| Crystal | Space group | Case | Method | Theoretical smallest valence-to-conduction band gap at the same k-point [eV] |
|---|---|---|---|---|
| O$_{6}$PbSnZr$_{2}$ | #25 | [010] axis strained by +1.5%, remaining dimensions unchanged | HSE06@PBE | 2.682 |